Calculated properties

r2SCAN+rVV10 predicts that K6TeBr4 [Cmcm] has a per-atom electron population of the occupied K(3p) states of 6.0, a band center ε_3p − E_VBM of occupied K states of -14.15 eV, a per-atom electron population of the occupied Te(5s) states of 1.8, a band center ε_5s − E_VBM of occupied Te states of -9.12 eV, a per-atom electron population of the occupied Te(5p) states of 5.4 and a band center ε_5p − E_VBM of occupied Te states of -0.70 eV.

r²SCAN gives La3Au2In4 [C2/m] a density of states at the Fermi level of 0.59 per eV per atom.